DFT results

* gas-phase reaction Hf(CH3)2Cp2 + Si(OH)(CH3)(OSiH3)2 → Hf(OSi(CH3)(OSiH3)2)(CH3)Cp2 + CH4, second reactant: a molecular model of a silanol beside a methyl; surface modeled: a low-k organosilicate: ωB97M-V//ωB97X-D3(BJ) Eckart transmission coefficient for the highest-energy transition state at 100 °C 1.1, Eckart transmission coefficient for the highest-energy transition state at 200 °C 1, Eckart transmission coefficient for the highest-energy transition state at 300 °C 1, Eckart transmission coefficient for the highest-energy transition state at 400 °C 1
* single Mo adatom on the Ru(0001) surface whose outermost layer is one-quarter Zr: r2SCAN+rVV10 (remark: this method missed its lab check on metal adatoms; the added element's arrangement is assumed) Ead, free-atom reference (negative for exothermic adsorption) -5.571 eV
* gas-phase ligand exchange Ru(EtCp)2 + AlCl3 → Ru(EtCp)Cl + Al(EtCp)Cl2: ωB97X-D3(BJ) Ru–C interatomic distance for the bond that reacts in the first reactant 2.16 Å, Ru–C Mayer bond order in the first reactant (reacting bond) 2.42, q_Hirshfeld(Ru) in the first reactant 0.30 e, r(Al-Cl) for the reacting bond of reactant 2 2.07 Å, Al–Cl Mayer bond order in the second reactant (reacting bond) 1.27, Hirshfeld charge at the Al center of the second reactant 0.54 e
* amorphous InGaZnO4 of low density (4.75 g/cm³), 11 non-hydroxyl O atoms (those within 4 Å of the defect) at interstitial H (charge -1; as a hydroxyl; nearest metals Ga at 2.3 Å, Zn at 2.4 Å, In at 2.6 Å, Zn at 2.9 Å and In at 3.0 Å): r²SCAN (remark: not checked against measurements; a learned potential made the glass; metals trap two of the electrons, and in HSE06 such forms are almost never as stable as charge +1; without the cell's charged background, about 0.2 eV higher per unit of positive charge) average initial-state O 1s BE shift vs. the same atoms in the defect-free cell -0.16 eV
* O vacancy near an interface of the HfO₂/SiO₂/Si(001) stack, 0.1 Å into the amorphous SiO2 from interface 2, the first interface of SiO2 with HfO2, at a site bonded to 2 Hf + 1 Si: HSE (remark: one site in one model; not converged with the cell's size; this method missed its lab check; includes rebonding) configuration-coordinate difference ΔQ between the +2 and 0 charge states 24.9 amu^½ Å
* Ru₂MgSc₃ (P4/mmm, tetragonal): GGA-PBEsol (remark: not checked against measurements) electron-phonon coupling strength λ 0.241, a-axis transport EPC constant 0.237, transport EPC constant λtr (c axis) 0.233, logarithmically averaged phonon energy ħω_log 18.6 meV
* reaction Ir(acac)2* → Ir(CH3C(O)CHC(CH2)O)(acac)* + H* on Si-terminated IrSi(011) (axes b < a < c), acac: acetylacetonate: rev-vdW-DF2 C-H bond length in the transition state (breaking bond) 1.44 Å, magnitude of the imaginary frequency at the transition state in the rigid-slab approximation 707 cm⁻¹, net Bader charge on the adsorbate in the activated complex -2.03 e, change in forward activation energy on including zero-point energy -0.16 eV
* the reaction Al(CH3)Cl* → Al(CH3)* + Cl* on Rh(111): RPBE//rev-vdW-DF2 (remark: this method puts whole depositions too far uphill) energy of reaction with all species adsorbed separately -0.05 eV
* hexagonal GaN, Co at an interstitial site (Coᵢ), charge +2, spin 3/2, about C3v symmetry, nucleus: Ga with 4 N at 1.90 to 2.02 Å and 1 Co at 2.58 Å, 2.58 Å from the atom with the most spin, mean of 3 alike: r2SCAN on HSE06 geometries (remark: the isotropic part lacks core polarization; in a test radical the isotropic part was over 25% off the all-electron value) ⁶⁹Ga isotropic hyperfine coupling -6.36 MHz, axial hyperfine coupling constant b of ⁶⁹Ga (with A∥ = a + 2b) 0.64 MHz
* reaction in which peracetic acid oxidizes the Si–Sn bond of the SiGeSn model cluster SiH₃–SnH₃ in water, etchant conc. 1 M, single-step oxidation, 3 added explicit H₂O: ωB97M-V/SMD//B3LYP-D4 (remark: this method missed its lab check) Gibbs free energy barrier at 25 °C (largest rise from the reactants or any preceding minimum) 107.1 kJ mol⁻¹, log10 of the Eyring rate constant per bond (s⁻¹) at 25 °C and 1 M etchant -6.0, common logarithm of the per-bond second-order rate constant k2 in L mol⁻¹ s⁻¹ (Eyring theory, 25 °C, infinite dilution) -6.0
* amorphous Ta2O5 with 4.7 OH per nm², reaction [C2H5O]* + HfCl4 → Cl* + [C2H5O]HfCl3 at a full inhibitor layer of ethanol (bound by EtOH + OH* → C2H5O* + H2O; 4.7 per nm²), 1.27 nm² cell: ωB97M-V//r2SCAN+rVV10 (remark: not checked against measurements; one patch of a glass that a learned potential made; the slab has a lower form) energy of the separated products relative to the separated reactants 0.09 eV
* amorphous SiO₂ film surface with an areal OH density of 4.1/nm², reaction O-H* + MoO2Cl2 → O-MoO2Cl* + HCl at a full inhibitor layer of trimethoxy(phenyl)silane (bound by SiPh(OMe)3 + H* → SiC8H11O2* + CH4O; 2.1 per nm²), lateral cell area 1.45 nm², under 10 Pa of gas: transition-state theory on r2SCAN+rVV10 (remark: not checked against measurements; one patch of a glass that a learned potential made; the slab has a lower form; with estimated vibrations) kB T² d ln k/dT for the reaction from the adsorbed state at 400 °C 0.50 eV, log10 of the prefactor of the reaction from the adsorbed state in s⁻¹ at 400 °C 13.2, lg(k/s⁻¹) for the reaction starting from the adsorbed state, 400 °C 9.5, log10 of the reverse rate constant in s⁻¹ at 400 °C 11.0, log10 of the reactive sticking probability at 400 °C -3.1
* m-phase ZrO₂ (P21/c) containing aluminum at 12.5% and niobium at 12.5% of all cations, zero pressure, one Zr₂₄Al₄Nb₄O₆₄ SQS: HSE06 on r2SCAN+rVV10 geometries (remark: not checked against measurements) energy difference from the polar Pca2_1 phase, E − E(Pca2_1) -58.6 meV per formula unit
* monoclinic Ga₂O₃, Al–F complex (AlGa–FO), charge +1, on the Ga site with 6 O at 1.94 to 2.07 Å and the O site with 3 Ga at 1.84 to 1.94 Å, atom: Al with 5 O at 1.85 to 1.98 Å and 1 F at 2.02 Å, part of the defect: r2SCAN ΔSCF (remark: such values missed their lab check, which had only other elements) Al 2p core-level shift with respect to Al_Ga in the 0 charge state 0.78 eV, Al 2p BE shift due to initial-state effects, relative to the Al-on-Ga defect at q = 0 0.73 eV, core-hole screening contribution to the Al 2p binding-energy shift with respect to substitutional Al_Ga with charge 0 0.05 eV
* the gas-phase dissociation YCl2(NHMe) → YCl(NHMe) + Cl: PBE0-D3(BJ)//ωB97X-D3(BJ) (remark: not checked against measurements) bond dissociation energy (BDE) at 0 K 5.32 eV
* gas-phase dissociative electron attachment e⁻ + TiCpMe2 → TiCpMe + CH3⁻: PBE0-D3(BJ)//ωB97X-D3(BJ) (remark: not checked against measurements) thermochemical reaction threshold ΔE(0 K) 2.50 eV
* aqueous cleavage of the Si-O bond of Si-OH at a corner of the cage Si4O6, whose other corners bear H (a cluster model of SiO2) by HF with H3O⁺, reactants plus 3 explicit H2O, preformed etchant complex conc. 1 M, associative mechanism: LC-ωPBE-D3(BJ)/SMD//B3LYP-D4 (remark: this method missed its lab check; the change with temperature is unreliable) base-10 logarithm of the per-bond Eyring rate in s⁻¹ at 80 °C and a pre-associated etchant concentration of 1 mol L⁻¹ 3.5
* w-Al₀.₆₇Sc₀.₃₃N with mutually compensating cation and nitrogen vacancies (2.08% and 2.08% of the respective sublattices), zero pressure, one Al₃₁Sc₁₆N₄₇ SQS: r²SCAN longitudinal wave velocity along the c axis at constant electric displacement 8.47 km s⁻¹
* Au (Fm3̄m, cubic), C in an interstitial site at the intrinsic (111) stacking fault, ΔE = E(site) − E(most stable bulk site): PBEsol on rescaled r2SCAN geometries (VASP) (remark: not checked against measurements) relative energy of the site adjacent to 6 gold atoms at a distance of 0.0 Å from the middle of the fault -0.404 eV
* the reaction cyclo[CCHCHCHCH]* → cyclo[CCCHCHCH]* + H* on Si-terminated PtSi(011) (axes b < a < c): RPBE//rev-vdW-DF2 activation energy from the adsorbed reactant 1.26 eV
* amorphous In-Zn oxide (In:Zn = 1:3), O atom (bonded to 3 In and 1 Zn; 2.96 Å from the defect) at an O vacancy holding one H (charge +1; as H on metal; the missing O was bonded to 2 In and 2 Zn; nearest metals In at 2.1 Å, Zn at 2.2 Å, In at 2.5 Å, Zn at 2.7 Å and Zn at 2.7 Å): HSE06 on r2SCAN geometries (remark: such values missed their lab check; a learned potential made the glass) electric quadrupole coupling constant C_Q of the O-17 nucleus 2.66 MHz
* gaseous RhI4, name: rhodium tetraiodide: ωB97M-V//ωB97X-D3(BJ) (remark: spin-contaminated) weight of I-centered 5p orbitals in the vertical-ionization hole orbital 67 %, weight of Rh-centered 4d orbitals in the vertical-ionization hole orbital 32 %, root-mean-square (RMS) radius of the orbital from which the electron is removed in vertical ionization 2.4 Å
* a-InGaZnO (In:Ga:Zn = 2:1:2) with one O atom replaced by N, O site, originally CN = 4 with r(O–Zn) = 1.93, 1.93 Å and r(O–In) = 2.16, 2.22 Å, EC − EF = 0, w.r.t. ½N₂ and ½O₂: HSE06 (relaxed in HSE06) (remark: a learned potential made the glass; not checked against measurements, and a related check on crystals missed; one site in one model) energy of formation for charge state +1 5.87 eV, energy of formation for charge state 0 4.97 eV, energy of formation for charge state -1 3.93 eV
* dissociative electron attachment to gas-phase ZnHF yielding ZnH⁻ + F: PBE0-D3(BJ)//ωB97X-D3(BJ) (remark: not checked against measurements) thermochemical reaction threshold ΔE(0 K) 4.54 eV
* polar orthorhombic (Pca21) Hf0.5Zr0.5O2 with Y on 6.25% of the cation sites and compensating vacancies on 1.56% of the O sites, clamped to the polar phase's (001) plane at +2% biaxial strain, in its own lowest orientation, one quasi-random Hf15Zr15Y2O63 cell: r²SCAN (remark: not checked against measurements) theoretical VBM–CBM gap (counting any defect levels) 3.91 eV
* gaseous MoO(NMe2)⁻, triplet, anion of: (dimethylamido)oxomolybdenum: r2SCAN-D4//ωB97X-D3(BJ) (remark: the singlet is spin-contaminated, so the true gap is probably about twice this) singlet–triplet electronic energy gap (ES − ET) 0.13 eV
* random substitutional Ag₀.₉₁₇Sn₀.₀₈₃ alloy with the fcc structure: r²SCAN mean Bader charge of Ag -0.02 e, mean Bader charge of Sn 0.26 e
* reaction WO₂Cl₂* + SiH₃* → WO₂Cl* + SiH₃Cl* on the Si-terminated tetragonal WSi₂(112) surface: r2SCAN+rVV10//rev-vdW-DF2 (remark: the same calculation in rev-vdW-DF2 missed its lab check) activation energy relative to the separately adsorbed reactants 1.22 eV
* amorphous-phase HfSiO₄, reaction Hf-O + HCl → Hf-Cl + H-O of one molecule with one Hf-O bond, at one 1.95 Å bond picked for a low product, with the attacked Hf bonded to 6 O, and the leaving O to 2 Hf at an angle of 107° to the bond, before the molecule comes: r2SCAN+rVV10 (remark: a learned potential made the glass) Bader charge on Hf at the site of attack 2.58 e, QTAIM charge of the leaving O atom -1.21 e
* gas-phase dissociative ionization e⁻ + SnMe3(NCO) → SnMe2(NCO)⁺ + CH3 + 2 e⁻: PBE0-D3(BJ)//ωB97X-D3(BJ) (remark: not checked against measurements) thermochemical reaction threshold ΔE(0 K) 9.80 eV
* an N vacancy near the interface of pseudomorphic Al0.25Ga0.75N on GaN(0001), 6.2 Å into the GaN from interface 2, the N face, (000-1), of GaN against Al0.25Ga0.75N, at a site bonded to 4 Ga: HSE (remark: one site in one model; this method missed its lab check) defect level above the GaN VBM for a change of charge from 0 to -1 with atoms frozen in the initial-state geometry 3.82 eV, relaxation energy after the vertical transition from charge 0 to -1 0.65 eV, defect level above the GaN VBM for a change of charge from -1 to 0 with atoms frozen in the initial-state geometry 2.40 eV, relaxation energy after the vertical transition from charge -1 to 0 0.77 eV, configuration-coordinate difference ΔQ between the 0 and -1 charge states 3.0 amu^½ Å
* SiH₂Cl* → SiHCl* + H* on Mo(110): rev-vdW-DF2 (remark: this method missed its lab check) activation energy from the adsorbed reactant 0.12 eV